We ran r²SCAN on HSE06 geometries on the Sn–vacancy pair in cubic C [Fd$\bar{3}$m] (charge -1, spin 1/2, about C2h symmetry, nucleus: C with 3 C at 1.51 to 1.52 Å and 1 Sn at 2.09 Å, with the most spin, mean of 4 alike) (remark: in a test radical the isotropic part was over 25% off the all-electron value) and found that its isotropic ¹³C hyperfine coupling a is 71.2 MHz and its axial ¹³C hyperfine coupling b (A∥ = a + 2b) is 22.5 MHz.
When a Mo substitutional on Si in 4H-SiC (4H polytype, charge +1, spin 1/2, on the quasi-cubic site of Si, about Cs symmetry, nucleus: C with 3 Si at 1.88 to 1.91 Å and 1 Mo at 1.98 Å, 1.98 Å from the atom with the most spin, mean of 2 alike) is calculated with PBEsol on HSE06 geometries (remark: a mean over unlike nuclei or directions), the isotropic ¹³C hyperfine coupling a is -10.1 MHz, the axial ¹³C hyperfine coupling b (A∥ = a + 2b) is 1.96 MHz and the net spin on the atom (in its Voronoi cell) is 0.026 electrons.